* the antiphase boundary on (2 3 1) with displacement vector 1/2[1 -1 1] in CsCl-type ScAl: RPBE (remark: not checked against measurements) antiphase boundary energy 0.320 J/m²